Calculated properties

Compound	Space group	Case	Functional	Work function Φ [eV]
orthorhombic Co3NiPt5	Cmcm, #63	(191) surface plane	DFT-r2SCAN	5.11
ZrFe3Co8Al4	P4/mmm	(114) surface	DFT-r2SCAN	4.56
orthorhombic NiIrO4	Cmmm, #65	(010) surface plane	DFT-r2SCAN	6.83
hexagonal ZrNb2N2	P6_3/mmc, #194	(10-10) surface plane	DFT-r2SCAN	3.70
tetragonal NbTc2	I4/mmm, #139	(213) surface plane	DFT-r2SCAN	4.05
tetragonal FeRhAl2	P4/mmm, #123	(111) surface plane	DFT-r2SCAN	4.62
tetragonal Ta2ReSi	P4_2/nbc, #133	(101) surface plane	DFT-r2SCAN	4.35
InSn2Bi	Pmmn	(001) surface	r2SCAN+rVV10	3.87